When the (110) facet of AlRh2Zn in Fm-3m is calculated with r²SCAN (remark: on (110), O next to Al and Rh, H to Rh), the H2O dissociated-state energy with the fragments next to each other (r2SCAN meta-GGA) is -1.04 eV.

When CoTh in Pm-3m is calculated with r²SCAN, the enthalpy of formation is 0.0 eV/atom.